Calculated properties

| Compound | Space group | Functional | Remark | Result |
|---|---|---|---|---|
| MgCd3Zn2O6 | P3m1, trigonal | r²SCAN+rVV10 | - | reciprocal of the direction-averaged inverse hole effective mass 0.479 m_e |
| CsBeP | P-6m2, hexagonal | r2SCAN meta-GGA | doubtful | reciprocal of the direction-averaged inverse hole effective mass 0.449 m_e |
| Cs2SrCd2S4 | C2/m, monoclinic | DFT (PBEsol) | - | reciprocal of the direction-averaged inverse hole effective mass 0.848 m_e; Voigt–Reuss–Hill shear modulus 15.32 GPa; E_Hill 38.65 GPa; ν (Hill average) 0.261; polycrystalline longitudinal elastic wave velocity vl 3.265 km/s |
| Pb8S3SeTe4 | R-3m, rhombohedral | rev-vdW-DF2 | - | reciprocal of the direction-averaged inverse hole effective mass 0.120 m_e |
| RbBrCl2 | P63/mmc, hexagonal | r2SCAN meta-GGA | doubtful | reciprocal of the direction-averaged inverse hole effective mass 2.476 m_e |
| NaBrF4 | I-4, tetragonal | DFT-LDA | doubtful | reciprocal of the direction-averaged inverse hole effective mass 5.806 m_e |
| PbGe3Si2N8 | R3m | AK13 | doubtful | reciprocal of the direction-averaged inverse hole effective mass 2.432 m_e |
| KLaSn2O6 | C2/m, monoclinic | HSE06 hybrid DFT | doubtful | reciprocal of the direction-averaged inverse hole effective mass 4.447 m_e |
| CaIn2PbI6 | R3 | r2SCAN meta-GGA | - | reciprocal of the direction-averaged inverse hole effective mass 2.270 m_e; maximum zone-centre vibrational frequency of the computational cell 157.5 cm-1 |
| ScZnPO | P4/nmm, tetragonal | DFT (PBEsol) | - | reciprocal of the direction-averaged inverse hole effective mass 0.403 m_e; Voigt–Reuss–Hill shear modulus 27.14 GPa; E_Hill 74.34 GPa; elastic constant C11 218.0 GPa; elastic constant C12 49.56 GPa |
| InNbS4 | P2/c, monoclinic | r2SCAN meta-GGA | - | reciprocal of the direction-averaged inverse hole effective mass 0.556 m_e; maximum zone-centre vibrational frequency of the computational cell 399.9 cm-1 |
| RbLiMgS2 | I-4m2, tetragonal | DFT (PBEsol) | - | reciprocal of the direction-averaged inverse hole effective mass 1.266 m_e; Voigt–Reuss–Hill shear modulus 15.56 GPa; E_Hill 39.29 GPa; elastic constant C11 68.44 GPa; elastic constant C12 9.44 GPa |
| NaAlS2 | P-3m1, trigonal | DFT-LDA | doubtful | reciprocal of the direction-averaged inverse hole effective mass 0.745 m_e |
| SrZrAs2O8 | C2/m, monoclinic | BLYP | doubtful | reciprocal of the direction-averaged inverse hole effective mass 4.832 m_e |
| PbCdSe2 | Pmc21, orthorhombic | DFT (PBEsol) | - | reciprocal of the direction-averaged inverse hole effective mass 0.553 m_e |
| CaMgS2 | Cmcm, orthorhombic | revTPSS | doubtful | reciprocal of the direction-averaged inverse hole effective mass 0.533 m_e |
| Rb4AuHCl2 | P2/m, monoclinic | LDA (VWN) | doubtful | reciprocal of the direction-averaged inverse hole effective mass 3.081 m_e |
| Rb2Sc2F4Br3Cl | I4mm, tetragonal | r²SCAN+D3(BJ) | - | reciprocal of the direction-averaged inverse hole effective mass 1.537 m_e; maximum zone-centre vibrational frequency of the computational cell 570.6 cm-1; E_mix (ref. RbScF2Cl2 and RbScF2Br2, both P4/mmm) 2.215 meV atom⁻¹ |
| BaSrMgAs2 | Cmc21, orthorhombic | TASK | - | reciprocal of the direction-averaged inverse hole effective mass 0.651 m_e |
| RbYTe2 | P-3m1, trigonal | r2SCAN meta-GGA | - | reciprocal of the direction-averaged inverse hole effective mass 0.374 m_e |
| BePb3STe3 | R3m, rhombohedral | DFT (PBEsol) | - | reciprocal of the direction-averaged inverse hole effective mass 0.335 m_e; Voigt–Reuss–Hill shear modulus 6.92 GPa; E_Hill 19.44 GPa; elastic constant C11 45.25 GPa; elastic constant C12 26.69 GPa |
| MgHgCdS3 | Imm2, orthorhombic | r²SCAN+D3(BJ)-ATM | - | reciprocal of the direction-averaged inverse hole effective mass 0.416 m_e |
| Zn2Cd5Te7 | Imm2, orthorhombic | OFR2 | - | reciprocal of the direction-averaged inverse hole effective mass 0.220 m_e |
| BeSiSb2 | I-42d, tetragonal | DFT (PBEsol) | - | reciprocal of the direction-averaged inverse hole effective mass 0.166 m_e; Voigt–Reuss–Hill shear modulus 41.51 GPa; E_Hill 101.9 GPa; elastic constant C11 102.8 GPa; elastic constant C12 42.74 GPa; elastic constant C13 41.20 GPa |